{"formula": "S + Sb system (two neutral atoms in free space)", "case": "lowest-lying state found, taken as positive with the positive pole at Sb", "xc": "scalar-relativistic r²SCAN", "permanent dipole moment (PDM) at R = 2 Å [D]": 1.44, "permanent dipole moment (PDM) at R = 2.2 Å [D]": 2.16}
{"formula": "adsorbate-free Mo (110) facet", "case": "C atom (bonded to 3 H and C) of intact adsorbed EtOH, at a coverage of 0.89/nm²", "xc": "PBEsol ΔSCF on r²SCAN+rVV10 geometries", "remark": "not checked against measurements", "core-level C 1s binding-energy shift (relative to C bonded to 3 H and C in gaseous EtOH, after adding the adsorbate-free surface's work function) [eV]": -0.48}
{"formula": "interstitial H in amorphous In-Ga-Zn oxide (In:Ga:Zn = 1:3:2)", "case": "mean over sites, Fermi level at the conduction band minimum, against ½H2", "xc": "HISS", "remark": "a learned potential made the glass; not checked against measurements; some of its traps are shallow in r2SCAN, and may ionise in a larger cell", "defect formation energy, q = -1 [eV]": 0.26}
{"formula": "interstitial H in amorphous In-Zn oxide (In:Zn = 1:3)", "case": "153-atom sample no. 3, Fermi level at the conduction band minimum, against ½H2", "xc": "r2SCAN", "remark": "a learned potential made the glass; not checked against measurements", "formation energy of the most favorable site in the +1 charge state [eV]": -1.78, "minimum formation energy across sites in the -1 charge state, excluding non-hydride configurations at -1 [eV]": 1.06}
{"formula": "O impurity at the coincidence interface of (111)-oriented Ir and (0001)-oriented Ti", "case": "solute coverage 1 atom per 1.02 nm², 16:13 coincidence cell, 13.9° rotation, Ti strained 2.7% and 2.7%", "xc": "r2SCAN", "remark": "this method missed its lab check; an idealized interface, with no sites tried inside the Ti; the interface's composition is only metastable; a lower structure may exist; a lower, rearranged form isn't counted; the conductor would break within itself first", "Rice-Wang strengthening energy per solute atom (positive = strengthening, negative = embrittling), solute remaining on the Ir surface [eV]": 2.98, "segregation-induced change in ideal work of fracture per unit area, solute ending up on the Ir fracture surface [J m⁻²]": 0.47}
{"formula": "gas-phase reaction SiF2I2 → SiF2I + I", "xc": "RPBE//PBE0-D3(BJ)", "ΔH_298K of reaction [kJ mol⁻¹]": 262.8}
{"formula": "anatase TiO2 with 2 Ga for Ti and 1 W for Ti in 16 formula units", "case": "lowest arrangement found, stress-free, space group P-4m2, the ideal anatase cell's axes a ≤ b", "xc": "LDA", "remark": "the same calculation in r2SCAN+rVV10 missed its lab check", "soft-mode frequency along the a axis [1/cm]": 254, "frequency of the b-polarised soft phonon [1/cm]": 254, "soft-mode frequency along the c axis [1/cm]": 340, "soft-mode fraction of the ionic dielectric constant along a": 0.43, "soft-mode fraction of the ionic dielectric tensor component ε_ion,bb": 0.43, "fraction of the c-axis ionic permittivity due to the soft mode": 0.53}
{"formula": "a Si dangling bond (backed by two O and one Si) near the interface of SiO2 on Si(110)", "case": "1.4 Å into the amorphous SiO2 from interface 1, total charge -1, reaction: Si-H + H in a bond of the channel → bare Si + H2", "xc": "r²SCAN + harmonic transition-state theory", "remark": "one path at one site in one model; the bonds that change differ from those named; only H's modes are counted; no tunnelling; the same calculation in HSE06 missed its lab check", "forward H/D kinetic isotope effect at 125 °C": 3.1, "forward H/D kinetic isotope effect at 400 °C": 2.0}
{"formula": "single Co adatom on the Rh(111) surface", "case": "unreacted with the surface", "xc": "r²SCAN+rVV10", "remark": "this method missed its lab check; the slab's magnetism may be an artefact", "single-atom adsorption strength relative to the gas-phase atom (higher = more strongly bound) [eV]": 3.82}
{"formula": "amorphous SiOₓ with x = 1.75 (modelled as Si40O70)", "case": "reaction Si-O + NH3 → Si-NH2 + H-O of one molecule with one Si-O bond, at one 1.63 Å bond picked for a low transition state, with the attacked Si bonded to 4 O, and the leaving O to 2 Si at an angle of 137° to the bond", "xc": "rev-vdW-DF2 on r²SCAN+rVV10 geometries", "remark": "barely checked against measurements; the glass is a bond-switching model; probably about 0.2 eV too low, to judge by coupled cluster on molecules", "energy of the activated complex relative to the free gas and the bare glass [eV]": 0.39, "activation energy Ea from the lowest-energy pre-reaction state at the bond [eV]": 1.02}
{"formula": "SiBr3Cl* → SiBr3* + Cl* on the Si-terminated TaSi2(10-12) surface", "xc": "optB88-vdW//rev-vdW-DF2", "remark": "the same calculation in rev-vdW-DF2 missed its lab check; only an estimate, as no saddle converged", "reaction barrier measured from the adsorbed reactant [eV]": 0.69, "ETS − E(gas-phase reactant) [eV]": 0.06}
{"formula": "the reaction AlCpCl* → Al(Cp)* + Cl* on Al/Rh-terminated RhAl(110)", "xc": "rev-vdW-DF2", "remark": "this method puts whole depositions too far uphill", "energy of reaction with all species adsorbed separately [eV]": 0.19}
{"formula": "gas-phase reaction In(NEtMe) → InH + MeN=CHMe", "xc": "CCSD(T)//PBE0-D3(BJ)", "remark": "not checked against measurements; the saddle lies below the separated products", "one-step activation enthalpy at 298 K [kJ mol⁻¹]": 120.4}
{"formula": "one F atom replacing one O atom in a-InGaZnO4 at a reduced density of 4.75 g/cm³", "case": "oxygen position formerly bound to one gallium (1.81 Å) and two indium atoms (2.05, 2.21 Å)", "xc": "DD-PBE0", "remark": "a learned potential made the glass; not checked against measurements; one site in one model; may include the glass's own relaxation", "(+1/-1) CTL below the CBM [eV]": 0.29}
{"formula": "Si(001)-(2×1) surface terminated with hydrogen except at the reaction site", "case": "band of the scissor of SiH2 bonded to two Si (one mode per cell) at the reacting site before the step Cl* + H* → HCl(g) (with one atom from each of two neighbouring top atoms that aren't dimerised (SiH-Cl and SiH-H); each site atom also has an outer H), cell area 2.4 nm²", "xc": "r²SCAN+rVV10", "harmonic vibrational wavenumber ν̃ [1/cm]": 905, "harmonic frequency of the deuterated isotopologue (D replacing H) [1/cm]": 653}
{"formula": "B-doped wurtzite AlN with B on 8.33% of cation sites", "case": "(0001) film, equibiaxial strain -2%, one SQS realization (Al44B4N48), single polarization domain", "xc": "r2SCAN", "remark": "not checked against measurements", "e33 [C/m²]": 0.87, "e31 [C/m²]": -0.64, "e15 [C/m²]": -0.39, "e31,eff of a substrate-clamped thin film [C/m²]": -0.87}